formula; symmetry; case; theory; remark; result
MoCpN adsorbed on Mo(110) precovered with 10.7 O per nm²; -; A = 1.12 nm²; RPBE//rev-vdW-DF2; "the same calculation in rev-vdW-DF2 missed its lab check on clean surfaces; the layer has a lower arrangement that the search missed"; formation energy (against Mo(s), CH4(g), NH3(g) and H2(g)) 5.84 eV
wurtzite AlN; P63mc; Os on Al's site, net spin 2 μB at charge +3 and 1 μB at charge +2; DD-r2SCAN; -; "transition level above valence band (+3/+2) 0.97 eV; transition level below conduction band (+3/+2) 5.68 eV"
wurtzite GaN; P6₃mc; substitutional bismuth on the gallium site, +2 charge state, 1 × 10²⁰ defects per cm³, excluding scattering by free carriers, isotropic average; PBEsol (partly with r2SCAN force constants) + T-matrix and Boltzmann transport; "the same calculation in r2SCAN missed its lab check on dopants that give free carriers; the defect's scattering is probably a little low; from a small supercell, whose images affect the defect strongly"; lattice thermal conductivity at 300 K (with only the defect's force-constant change) 156 W/(m K)
gaseous TeMe(OSiMe3); -; name: methyl(trimethylsiloxo)tellurium; binary-encounter-Bethe (BEB) theory on G0W0 levels//ωB97X-D3(BJ); this method missed its lab check; peak total electron-impact ionization cross section 23.4 Å²